Calculated properties

compound & space group & method & compression modulus [GPa] \\
\hline
Co5 Mn1 & Cmmm & r2SCAN & 185 \\
Fe11 V1 Y1 & Imm2 & r2SCAN & 144 \\
Mg4 Pd1 Pt1 & I422 & r2SCAN & 72 \\
Co3Al2Si & P4/mmm & PBEsol & 207 \\
BaCaVO(PO4)2 & P21/c & r2SCAN+U & 86 \\
Ca1 Ni2 P4 & Fddd & r2SCAN & 116 \\
Cs4 F12 Hg3 K1 & Im-3m & r2SCAN & 44 \\
As1 Ca2 I1 & R-3m & r2SCAN & 34 \\
O5 Ru2 & C2/c & r2SCAN & 170 \\
NaPd3H2 & P4/mmm & r2SCAN & 119 \\